First-principles data

compound	case	theory	remark	result
GeO2 (amorphous)	one H2O molecule	PBE0-D3(BJ) on r2SCAN+rVV10 geometries	not checked against measurements; a learned potential made the glass; in some cells what the saddle joins is unconfirmed, or one of the path's saddles is unconfirmed, so the barrier may be too low, or a lower path may be missing, or the gas only turns or shifts at the saddle	energy barrier for permeation from the gas phase to the highest saddle point on the most favourable path through the glass, median across 5 simulation cells -0.01 eV; median diffusion barrier over 5 cells (highest point on the lowest-barrier path through the glass, relative to the lowest-energy site) 0.68 eV
As2Se3 (amorphous)	one H2O molecule, single-cell bottleneck, center-to-nearest-atom distance 2.18 Å in the pristine glass, closest approach 2.22 Å between H and Se	r2SCAN+rVV10	not checked against measurements; a learned potential made the glass; a lower path may be missing	permeation barrier (highest point on the lowest-barrier path through the glass, relative to the free gas) 0.25 eV; migration energy Em (deepest site to the peak of the lowest-barrier path across the glass) 0.85 eV; zero-point energy correction to the permeation barrier 0.08 eV